Q: What does PBE0-D3(BJ) give for the gas-phase reaction Te(iPr)2 + HF → Te(iPr)F + C3H8?
A: The modulus of the imaginary harmonic frequency of the transition structure is 886 cm^-1, the TS F-H bond distance (cleaving bond) is 1.362 Å, the TS Te-C bond distance (cleaving bond) is 2.582 Å, the R$_{TS}$(C-H) for bond formation is 1.256 Å and the R$_{TS}$(Te-F) for bond formation is 2.281 Å.

Task: estimate the PBE0-D3(BJ) result for the gas-phase reaction Si3H8 + HF → SiH2(SiH3)F + SiH4.
Answer: modulus of the imaginary harmonic frequency of the transition structure 1167 cm^-1, TS F-H bond distance (cleaving bond) 1.221 Å, d(Si-Si) of the breaking bond in the transition state 2.568 Å, R$_{TS}$(Si-H) for bond formation 1.798 Å and R$_{TS}$(Si-F) for bond formation 1.995 Å

Q: What does PBE0-D3(BJ) give for the gas-phase reaction TiF4 + H2S → TiF3(SH) + HF?
A: The modulus of the imaginary harmonic frequency of the transition structure is 640 cm^-1, the TS S-H bond distance (cleaving bond) is 1.605 Å, the TS Ti-F bond distance (cleaving bond) is 2.030 Å, the R$_{TS}$(F-H) for bond formation is 1.166 Å and the R$_{TS}$(Ti-S) for bond formation is 2.527 Å.

Task: estimate the PBE0-D3(BJ) result for the gas-phase reaction Al(CH3)2F → Al(CH2)F + CH4.
Answer: ν‡ (magnitude of the imaginary frequency) 1230 cm^-1, stretched C-H bond length in the TS geometry (bond breaking) 1.681 Å, stretched Al-C bond length in the TS geometry (bond breaking) 2.167 Å and r(C···H) of the newly forming bond in the transition structure 1.332 Å

Task: estimate the PBE0-D3(BJ) result for the gas-phase reaction Ti(NiPr2)(OMe)3 → Ti(NHiPr)(OMe)3 + propene.
Answer: modulus of the imaginary harmonic frequency of the transition structure 714 cm^-1, TS C-H bond distance (cleaving bond) 1.747 Å, TS N-C bond distance (cleaving bond) 1.570 Å and R$_{TS}$(N-H) for bond formation 1.121 Å

Q: What does PBE0-D3(BJ) give for the gas-phase reaction SiMe2(NMe2)2 + NH3 → SiMe2(NH2)(NMe2) + HNMe2?
A: The modulus of the imaginary harmonic frequency of the transition structure is 1082 cm^-1, the TS N-H bond distance (cleaving bond) is 1.348 Å, the TS Si-N bond distance (cleaving bond) is 1.942 Å, the R$_{TS}$(N-H) for bond formation is 1.212 Å and the R$_{TS}$(Si-N) for bond formation is 2.085 Å.

Q: What does PBE0-D3(BJ) give for the gas-phase reaction B(OMe)3 + H2O → B(OH)(OMe)2 + MeOH?
A: The modulus of the imaginary harmonic frequency of the transition structure is 1202 cm^-1, the TS O-H bond distance (cleaving bond) is 1.202 Å, the TS B-O bond distance (cleaving bond) is 1.581 Å, the R$_{TS}$(O-H) for bond formation is 1.223 Å and the R$_{TS}$(B-O) for bond formation is 1.600 Å.

Task: estimate the PBE0-D3(BJ) result for the gas-phase reaction TaMe5 + NH3 → TaMe4(NH2) + CH4.
Answer: modulus of the imaginary harmonic frequency of the transition structure 1324 cm^-1, TS N-H bond distance (cleaving bond) 1.319 Å, TS Ta-C bond distance (cleaving bond) 2.468 Å, R$_{TS}$(C-H) for bond formation 1.385 Å and R$_{TS}$(Ta-N) for bond formation 2.167 Å

Task: estimate the PBE0-D3(BJ) result for the gas-phase reaction Si(OtBu)4 → Si(OH)(OtBu)3 + Me2C=CH2.
Answer: modulus of the imaginary harmonic frequency of the transition structure 1362 cm^-1, TS C-H bond distance (cleaving bond) 1.245 Å, TS O-C bond distance (cleaving bond) 2.216 Å and R$_{TS}$(O-H) for bond formation 1.430 Å

Task: estimate the PBE0-D3(BJ) result for the gas-phase reaction Zr(OEt)4 → Zr(OH)(OEt)3 + C2H4.
Answer: modulus of the imaginary harmonic frequency of the transition structure 1977 cm^-1, TS C-H bond distance (cleaving bond) 1.415 Å, TS O-C bond distance (cleaving bond) 1.847 Å and R$_{TS}$(O-H) for bond formation 1.242 Å

Q: What does PBE0-D3(BJ) give for the gas-phase reaction vtms → SiH(CH3)3 + C2H2 (vtms: vinyltrimethylsilane, SiC5H12)?
A: The ν‡ (magnitude of the imaginary frequency) is 409 cm^-1, the stretched C-H bond length in the TS geometry (bond breaking) is 1.281 Å, the stretched Si-C bond length in the TS geometry (bond breaking) is 3.042 Å and the r(Si···H) of the newly forming bond in the transition structure is 1.647 Å.

Task: estimate the PBE0-D3(BJ) result for the gas-phase reaction SiF3(NiPr2) → SiHF3 + iPrN=CMe2.
Answer: modulus of the imaginary harmonic frequency of the transition structure 605 cm^-1, TS C-H bond distance (cleaving bond) 1.860 Å, TS Si-N bond distance (cleaving bond) 1.817 Å and R$_{TS}$(Si-H) for bond formation 1.619 Å

Task: estimate the PBE0-D3(BJ) result for the gas-phase reaction GaH2Ph → GaH + C6H6.
Answer: modulus of the imaginary harmonic frequency of the transition structure 1257 cm^-1, TS Ga-H bond distance (cleaving bond) 1.551 Å, TS Ga-C bond distance (cleaving bond) 2.233 Å and R$_{TS}$(C-H) for bond formation 1.682 Å

Q: What does PBE0-D3(BJ) give for the gas-phase reaction AlH2(SMe) → AlH + MeSH?
A: The modulus of the imaginary harmonic frequency of the transition structure is 1012 cm^-1, the TS Al-H bond distance (cleaving bond) is 1.692 Å, the TS Al-S bond distance (cleaving bond) is 2.394 Å and the R$_{TS}$(S-H) for bond formation is 1.718 Å.

Task: estimate the PBE0-D3(BJ) result for the gas-phase reaction Mg(iPr)2 → MgH(iPr) + propene.
Answer: modulus of the imaginary harmonic frequency of the transition structure 811 cm^-1, TS C-H bond distance (cleaving bond) 1.656 Å, TS Mg-C bond distance (cleaving bond) 2.237 Å and R$_{TS}$(Mg-H) for bond formation 1.804 Å

Task: estimate the PBE0-D3(BJ) result for the gas-phase reaction Se(OEt)2 → Se(OH)(OEt) + C2H4.
Answer: modulus of the imaginary harmonic frequency of the transition structure 1477 cm^-1, TS C-H bond distance (cleaving bond) 1.329 Å, TS O-C bond distance (cleaving bond) 2.043 Å and R$_{TS}$(O-H) for bond formation 1.310 Å

Task: estimate the PBE0-D3(BJ) result for the gas-phase reaction Ge(vinyl)Cl3 → GeHCl3 + C2H2.
Answer: modulus of the imaginary harmonic frequency of the transition structure 910 cm^-1, TS C-H bond distance (cleaving bond) 1.601 Å, TS Ge-C bond distance (cleaving bond) 2.161 Å and R$_{TS}$(Ge-H) for bond formation 1.624 Å

Q: What does PBE0-D3(BJ) give for the gas-phase reaction AlEt2Cl + HF → AlEtFCl + C2H6?
A: The modulus of the imaginary harmonic frequency of the transition structure is 469 cm^-1, the TS F-H bond distance (cleaving bond) is 1.036 Å, the TS Al-C bond distance (cleaving bond) is 2.052 Å, the R$_{TS}$(C-H) for bond formation is 1.639 Å and the R$_{TS}$(Al-F) for bond formation is 1.961 Å.

Task: estimate the PBE0-D3(BJ) result for the gas-phase reaction Zn(NHtBu)2 → Zn(NH2)(NHtBu) + Me2C=CH2.
Answer: modulus of the imaginary harmonic frequency of the transition structure 1062 cm^-1, TS C-H bond distance (cleaving bond) 1.710 Å, TS N-C bond distance (cleaving bond) 1.587 Å and R$_{TS}$(N-H) for bond formation 1.134 Å

Task: estimate the PBE0-D3(BJ) result for the gas-phase reaction Ge(NEtMe)4 + HF → GeF(NEtMe)3 + HNEtMe.
Answer: modulus of the imaginary harmonic frequency of the transition structure 153 cm^-1, TS F-H bond distance (cleaving bond) 1.433 Å, TS Ge-N bond distance (cleaving bond) 2.018 Å, R$_{TS}$(N-H) for bond formation 1.074 Å and R$_{TS}$(Ge-F) for bond formation 2.349 Å

Q: What does PBE0-D3(BJ) give for the gas-phase reaction SnCl3(NHMe) → SnHCl3 + HN=CH2?
A: The modulus of the imaginary harmonic frequency of the transition structure is 815 cm^-1, the TS C-H bond distance (cleaving bond) is 1.798 Å, the TS Sn-N bond distance (cleaving bond) is 2.162 Å and the R$_{TS}$(Sn-H) for bond formation is 1.884 Å.

Task: estimate the PBE0-D3(BJ) result for the gas-phase reaction S(OMe)2 → SH(OMe) + HCHO.
Answer: modulus of the imaginary harmonic frequency of the transition structure 819 cm^-1, TS C-H bond distance (cleaving bond) 1.945 Å, TS S-O bond distance (cleaving bond) 1.616 Å and R$_{TS}$(S-H) for bond formation 1.448 Å

Task: estimate the ωB97M-V result for the gas-phase reaction SbBr3 + NH3 → SbBr2(NH2) + HBr.
Answer: modulus of the imaginary harmonic frequency of the transition structure 239 cm^-1, TS N-H bond distance (cleaving bond) 1.548 Å, TS Sb-Br bond distance (cleaving bond) 3.543 Å, R$_{TS}$(Br-H) for bond formation 1.540 Å and R$_{TS}$(Sb-N) for bond formation 2.064 Å

Task: estimate the PBE0-D3(BJ) result for the gas-phase reaction BH2(NiPr2) → BH3 + iPrN=CMe2.
Answer: modulus of the imaginary harmonic frequency of the transition structure 212 cm^-1, TS C-H bond distance (cleaving bond) 2.101 Å, TS B-N bond distance (cleaving bond) 1.704 Å and R$_{TS}$(B-H) for bond formation 1.232 Å

Task: estimate the PBE0-D3(BJ) result for the gas-phase reaction ZnH(NHtBu) → ZnH(NH2) + Me2C=CH2.
Answer: modulus of the imaginary harmonic frequency of the transition structure 1075 cm^-1, TS C-H bond distance (cleaving bond) 1.712 Å, TS N-C bond distance (cleaving bond) 1.587 Å and R$_{TS}$(N-H) for bond formation 1.135 Å

Task: estimate the PBE0-D3(BJ) result for the gas-phase reaction SiH2Cl2 → SiHCl + HCl.
Answer: ν‡ (magnitude of the imaginary frequency) 673 cm^-1, stretched Si-Cl bond length in the TS geometry (bond breaking) 2.565 Å, stretched Si-H bond length in the TS geometry (bond breaking) 1.716 Å and r(Cl···H) of the newly forming bond in the transition structure 1.491 Å

Q: What does PBE0-D3(BJ) give for the gas-phase reaction MoCl4(NCMe)2 + H2 → MoHCl3(NCMe)2 + HCl (NCMe: acetonitrile)?
A: The modulus of the imaginary harmonic frequency of the transition structure is 96 cm^-1, the d(H-H) of the breaking bond in the transition state is 1.177 Å, the TS Mo-Cl bond distance (cleaving bond) is 2.941 Å, the R$_{TS}$(Cl-H) for bond formation is 1.397 Å and the R$_{TS}$(Mo-H) for bond formation is 1.717 Å.

Q: What does PBE0-D3(BJ) give for the gas-phase reaction SeH(NEtMe) → Se + HNEtMe?
A: The modulus of the imaginary harmonic frequency of the transition structure is 1486 cm^-1, the TS Se-H bond distance (cleaving bond) is 1.570 Å, the TS Se-N bond distance (cleaving bond) is 1.990 Å and the R$_{TS}$(N-H) for bond formation is 1.436 Å.

Q: What does PBE0-D3(BJ) give for the gas-phase reaction Si(OMe)4 → SiH(OMe)3 + HCHO?
A: The modulus of the imaginary harmonic frequency of the transition structure is 424 cm^-1, the TS C-H bond distance (cleaving bond) is 1.445 Å, the TS Si-O bond distance (cleaving bond) is 2.239 Å and the R$_{TS}$(Si-H) for bond formation is 1.580 Å.

Q: What does PBE0-D3(BJ) give for the gas-phase reaction SiH2(NMe2)2 + NH3 → SiH(NH2)(NMe2)2 + H2?
A: The modulus of the imaginary harmonic frequency of the transition structure is 1337 cm^-1, the TS N-H bond distance (cleaving bond) is 1.279 Å, the TS Si-H bond distance (cleaving bond) is 1.842 Å, the transition-state H-H bond length (bond being formed) is 1.049 Å and the R$_{TS}$(Si-N) for bond formation is 1.874 Å.

Q: What does PBE0-D3(BJ) give for the gas-phase reaction VOCl3 + HF → VOFCl2 + HCl?
A: The modulus of the imaginary harmonic frequency of the transition structure is 540 cm^-1, the TS F-H bond distance (cleaving bond) is 1.250 Å, the TS V-Cl bond distance (cleaving bond) is 2.529 Å, the R$_{TS}$(Cl-H) for bond formation is 1.449 Å and the R$_{TS}$(V-F) for bond formation is 1.918 Å.

Task: estimate the PBE0-D3(BJ) result for the gas-phase reaction AlCl2(OtBu) → AlCl2(OH) + Me2C=CH2.
Answer: modulus of the imaginary harmonic frequency of the transition structure 1368 cm^-1, TS C-H bond distance (cleaving bond) 1.245 Å, TS O-C bond distance (cleaving bond) 2.185 Å and R$_{TS}$(O-H) for bond formation 1.426 Å